| formula | case | theory | remark | result |
|---|---|---|---|---|
| oxidative attack of H2O2 on the Si–Si bond of SiF3–SiH2OH (a cluster representing silicon) in water | stepwise oxidation mechanism, 3 additional explicit waters, etchant concentration 1 mol/L | r²SCAN-D4/SMD//B3LYP-D4 | this method missed its lab check | Gibbs free energy barrier at 25 °C (largest rise from the reactants or any preceding minimum) 23.6 kJ/mol; log10 of the per-bond transition state theory rate in s⁻¹ at 25 °C in 1 M etchant 8.7 |
| Si–O bond cleavage in Si(OH)3-OSi(OH)3 (a cluster model of SiO2) by H3PO4 in aqueous solution | microsolvated by 3 extra waters, 1 mol/L etchant, associative route, not the most favorable path found | PBE0-D3(BJ)/SMD//B3LYP-D4 | this method missed its lab check | Gibbs free energy barrier at 25 °C (largest rise from the reactants or any preceding minimum) 76.1 kJ/mol |
| the aqueous cleavage of the Ge-O bond of Ge(OH)3-OGe(OH)3 (a cluster model of GeO2) by H3PO4 | 4 further explicit waters, etchant at 1 mol/L, associative path | LC-ωPBE-D3(BJ)/SMD//B3LYP-D4 | this method missed its lab check | Gibbs free energy barrier at 25 °C (largest rise from the reactants or any preceding minimum) 35.5 kJ/mol; log10 of the per-bond transition state theory rate in s⁻¹ at 25 °C in 1 M etchant 6.6 |
| aqueous-phase Si–O bond scission in the SiO2 cluster model Si(OSiH3)3-OSiH3 by HF in the presence of H3PO4 | 3 extra explicit H2O, [preassociated etchant] = 1 M, associative mechanism | PBE0-D3(BJ)/SMD//B3LYP-D4 | this method missed its lab check | Gibbs free energy barrier at 25 °C (largest rise from the reactants or any preceding minimum) 75.6 kJ/mol; log10 of the Eyring rate constant per bond (s⁻¹) at 25 °C and 1 M preassociated etchant -0.5 |
| SiO2 etching in water (cluster Si(OH)2F-OSiH3, Si-O bond broken by 2 HF) | 3 more H2O in the explicit shell, preassociated etchant at 1 mol/L, a further (second) alternative to the lowest route, associative | r²SCAN-D4/SMD//B3LYP-D4 | this method missed its lab check | Gibbs free energy barrier at 25 °C (largest rise from the reactants or any preceding minimum) 43.3 kJ/mol |
| aqueous F⁻/NH4⁺ cleavage of the Ge–Ge bond in GeH(GeH3)(OH)–GeH3, a cluster model for germanium | microsolvated by 3 additional waters, 1 M etchant with its components preassociated, direct no-adduct channel other than the lowest identified | ωB97M-V/SMD//B3LYP-D4 | this method missed its lab check; ωB97M-V's barriers for Ge and SiGe are far above those from measured etch rates | Gibbs free energy barrier at 25 °C (largest rise from the reactants or any preceding minimum) 128.9 kJ/mol |
| the aqueous cleavage of the Si-H bond of SiH(SiH3)F-H (a cluster model of silicon) by HF | 3 further explicit waters, etchant at 1 mol/L, associative path | ωB97M-V/C-PCM//B3LYP-D4 | this method missed its lab check | Gibbs free energy barrier at 25 °C (largest rise from the reactants or any preceding minimum) 65.7 kJ/mol; log10 of the per-bond transition state theory rate in s⁻¹ at 25 °C in 1 M etchant 1.3 |
| the aqueous cleavage of the Si-Si bond of Si(SiH3)2(OH)-SiH3 (a cluster model of silicon) by NH3 | 3 further explicit waters, etchant at 1 mol/L, a second alternative to the lowest path found, associative path | PBE0-D3(BJ)/SMD//B3LYP-D4 | this method missed its lab check; rough, as a constrained structure stands in for a saddle | Gibbs free energy barrier at 25 °C (largest rise from the reactants or any preceding minimum) 121.0 kJ/mol |
| the aqueous cleavage of the Ge-O bond of Ge(OH)F2-OSiH3 (a cluster model of SiGe's oxide) by H3PO4 | 3 further explicit waters, etchant at 1 mol/L, an alternative to the lowest path found, associative path | LC-ωPBE-D3(BJ)/SMD//B3LYP-D4 | this method missed its lab check | Gibbs free energy barrier at 25 °C (largest rise from the reactants or any preceding minimum) 42.4 kJ/mol |
| ZrO2 etching in water (cluster Zr(OH)3-OZr(OH)3, Zr-O bond broken by 2 HF) | 3 additional explicit water molecules, 1 M pre-associated etchant, alternative to the lowest pathway found, incoming group binds to the metal first | LC-ωPBE-D3(BJ)/SMD//B3LYP-D4 | this method missed its lab check; the metal has fewer neighbors than in many solids, so may react far more easily than its film; the metal may hold too few waters; ωB97M-V's barriers on metals are below measured ones; forms with a further bridge, which can be much lower, were left out | Gibbs free energy barrier at 25 °C (largest rise from the reactants or any preceding minimum) 51.8 kJ/mol |
| Ta–O bond cleavage in TaO(OH)2-OTaO(OH)2 (a cluster model of Ta2O5) by HF in aqueous solution | microsolvated by 2 extra waters, 1 mol/L etchant, metal binds the entering ligand first | ωB97M-V/C-PCM//B3LYP-D4 | this method missed its lab check; the vibrations don't confirm a saddle; the metal has fewer neighbors than in many solids, so may react far more easily than its film; the metal may hold too few waters; ωB97M-V's barriers on metals are below measured ones; forms with a further bridge, which can be much lower, were left out | Gibbs free energy barrier at 25 °C (largest rise from the reactants or any preceding minimum) 77.8 kJ/mol; log10 of the per-bond transition state theory rate in s⁻¹ at 25 °C in 1 M etchant -0.8 |
| the aqueous cleavage of the Si-O bond of Si(OH)3-OSi(OH)3 (a cluster model of SiO2) by HF | 4 further explicit waters, etchant at 1 mol/L, an alternative to the lowest path found, associative path | ωB97M-V/SMD//B3LYP-D4 | this method missed its lab check | Gibbs free energy barrier at 25 °C (largest rise from the reactants or any preceding minimum) 64.2 kJ/mol |